DFT results

dried amorphous SiO₂ surface with strained, exposed Si and a free OH density of 1.4 nm⁻², C atom (in C2H5S; bonded to 3 H and C) of reacted EtSH (split into C2H5S (on Si) and H (on O)), surface coverage 0.69 nm⁻²
functional: HSE06 ΔSCF on r2SCAN+rVV10 geometries
remark: not checked against measurements; one small patch, and a learned potential made the glass; the surface is metastable, as it has a lower form; other products may be lower
ΔE_B(C 1s) relative to C bonded to 3 H and C in C2H5SH(g): -0.91 eV